DFT results

We ran r²SCAN on LuZnAlGe2 (P-3m1) and found that its volume is 19.8 Å³ per atom. When Co2F5 (Cm) is calculated with r²SCAN+U, the density is 4.06 g/cm³ and the energy above competing phases is 87 meV/atom.